Computed values

Calculations on Ta3VPt4Al4 in P-43m with PET-OMat-S (machine-learned potential) yield a transverse sound velocity vt of the polycrystalline aggregate of 2.489 km s⁻¹ and a θD from the mean sound velocity of 315.3 K.

With PET-OMat-S (machine-learned potential), we obtain for MnVFe₁₀ in C2/m a transverse sound velocity vt of the polycrystalline aggregate of 3.233 km s⁻¹ and a θD from the mean sound velocity of 474.8 K.

Calculations on GaAlS2Se in Cm with HSE12 yield a transverse sound velocity vt of the polycrystalline aggregate of 2.562 km s⁻¹ and a θD from the mean sound velocity of 295.6 K.

With PBEsol, we obtain for SrPb₅S₆ in C2/m a transverse sound velocity vt of the polycrystalline aggregate of 2.118 km s⁻¹ and a θD from the mean sound velocity of 237.1 K.